Simulation summary

According to DFT (PBEsol), Nb3Mo4 (R-3m) has a wavenumber of the lowest-lying optical phonon at the Brillouin zone centre (negative if imaginary) of 165.2 1/cm, a phonon-limited basal-plane resistivity at 300 K of 4.735 μΩ-cm, a phonon-limited resistivity along the c axis at 300 K of 5.736 μΩ-cm, an electron-phonon coupling constant λ of 0.259 and a mean free path of electrons at 300 K of 17.59 nm. According to DFT (PBEsol), Sr2AgGa (Amm2) has a wavenumber of the lowest-lying optical phonon at the Brillouin zone centre (negative if imaginary) of 84.31 1/cm, an electron-phonon coupling constant λ of 0.424 and a mean free path of electrons at 300 K of 5.403 nm. At the DFT (r2SCAN) level, HfRhNiSn (F-43m) shows a wavenumber of the lowest-lying optical phonon at the Brillouin zone centre (negative if imaginary) of 71.31 1/cm. According to DFT (PBEsol), PbSnSSe (C2/m) has a wavenumber of the lowest-lying optical phonon at the Brillouin zone centre (negative if imaginary) of 25.00 1/cm. According to PET-OMat-S (machine-learned potential), Ti3MoAl2 (P-3m1) has a wavenumber of the lowest-lying optical phonon at the Brillouin zone centre (negative if imaginary) of 112.7 1/cm. According to DFT (PBEsol), ZrMo3C2N2 (Pmmm) has a wavenumber of the lowest-lying optical phonon at the Brillouin zone centre (negative if imaginary) of -237.0 1/cm. At the MACE-MPA-0 (machine-learned potential) level, Sr2RhZn (R3m) shows a wavenumber of the lowest-lying optical phonon at the Brillouin zone centre (negative if imaginary) of 70.21 1/cm. At the DFT (LDA) level, Cs3AuI2 (I4/mmm) shows a wavenumber of the lowest-lying optical phonon at the Brillouin zone centre (negative if imaginary) of 13.89 1/cm, an average electronic part of the relative permittivity of 3.373, an isotropically averaged refractive index n(λ → ∞) of 1.837 and a birefringence (n_e − n_o) of 0.001. According to DFT (PBEsol), LiNO3 (R-3c) has a wavenumber of the lowest-lying optical phonon at the Brillouin zone centre (negative if imaginary) of 128.8 1/cm. At the HSEsol level, YAu2Ge2 (I4/mmm) shows a wavenumber of the lowest-lying optical phonon at the Brillouin zone centre (negative if imaginary) of 37.37 1/cm. At the hybrid DFT (HSE06) level, TlInRuH6 (P312) shows a wavenumber of the lowest-lying optical phonon at the Brillouin zone centre (negative if imaginary) of 20.94 1/cm. At the hybrid DFT (HSE06) level, BaPt3Ag2 (P6/mmm) (lattice fixed to that of BaPt3Cu2) shows a wavenumber of the lowest-lying optical phonon at the Brillouin zone centre (negative if imaginary) of 52.80 1/cm. At the hybrid DFT (HSE06) level, zinc(II) selenide (ZnSe) (Fm-3m) (+2% equibiaxial strain in (001)) shows a wavenumber of the lowest-lying optical phonon at the Brillouin zone centre (negative if imaginary) of -74.45 1/cm. At the DFT (r2SCAN) level, NaBi2TaO6 (R3) (+3% biaxial strain in the (10-10) plane, other dimensions held) shows a wavenumber of the lowest-lying optical phonon at the Brillouin zone centre (negative if imaginary) of 65.58 1/cm, an average electronic part of the relative permittivity of 4.817 and an isotropically averaged refractive index n(λ → ∞) of 2.195. According to PET-OMat-S (machine-learned potential), ZrIrZnIn (F-43m) (+2% uniaxial strain along [110]) has a wavenumber of the lowest-lying optical phonon at the Brillouin zone centre (negative if imaginary) of 92.95 1/cm. At the DFT (PBEsol) level, MgZn5Te6 (P3m1) (-1.6% equibiaxial strain in (10-10)) shows a wavenumber of the lowest-lying optical phonon at the Brillouin zone centre (negative if imaginary) of 21.08 1/cm.